AlGaCu2O4 (P-3m1, #164), cadmium incorporated on the gallium sublattice, 1 in 4 / revPBE (remark: doubtful: it includes the strain energy of another functional's geometry) / substitution energy: 3.5 eV
GaAlNAs (P3m1), (11-20) surface, 7.1 Å film / PBEsol (remark: doubtful: it includes the strain energy of another functional's geometry) / surface energy: 0.1 J/m²
InGaP2 (P3m1), neutral In vacancy, 36-atom cell / r2SCAN (remark: doubtful) / net spin moment of the cell: 0.250 μB / largest spin moment on one atom: 0.048 μB
Si2CGe(100) surface (Pmn2_1, #31), 8.4 Å film / PBE / calculated smallest direct gap: 0.493 eV
B2 AlNi(110) surface (Pm-3m, #221), 18.4 Å film / LDA (remark: doubtful: it includes the strain energy of another functional's geometry) / surface energy: 2.0 J/m²
HfSiC2 (P3m1, #156) / PBEsol / hole mass (harmonic mean over directions): 1.033 m_e / shear modulus (Hill average): 43.37 GPa / Young's modulus (Hill average): 120.3 GPa / elastic constant C11: 301.7 GPa / elastic constant C12: 99.82 GPa
BAlSb2 (R3m, #160), zinc incorporated on the boron sublattice, 1 in 7 / WC / density of states within about 0.4 eV of the Fermi level: 0.125 states/eV per atom
PbCd(11-20) surface (R-3m, #166), 6.8 Å film / PBEsol / work function: 3.8 eV
Ti2HfC3(10-10) surface (P-3m1, #164), 5.5 Å film / PBE / mean distance to the nearest neighbour: 2.024 Å / distance between the film's outermost nuclei: 4.257 Å / shortest distance between two atoms: 1.991 Å
P2TaNbO8 (Immm) / RPBE (remark: doubtful: it includes the strain energy of another functional's geometry) / formation energy: -1.7 eV per atom
Mo2WTa2 (Fmmm, #69) / EAM (force field) / bulk modulus: 245 GPa
Cd2SSe (P4/mmm, #123) / LDA / mean Fermi velocity: 3.837 10⁵ m/s
InScN2 (C2/m, #12) / PBE (remark: doubtful) / electron effective mass: 0.45 electron masses
orthorhombic GeS (Pnma, #62) / PBE0@PBE / calculated band gap: 2.3 eV; vs measured: band gap = 1.77 eV (298 K)
Si7Ge (Cm, #8) / r2SCAN / mean distance from Si to its 4 nearest neighbours: 2.363 Å / mean distance from Ge to its 4 nearest neighbours: 2.388 Å
Ge8S4TeSe3 (Cm, #8) / revPBE (remark: doubtful: it includes the strain energy of another functional's geometry) / formation energy: -0.1 eV per atom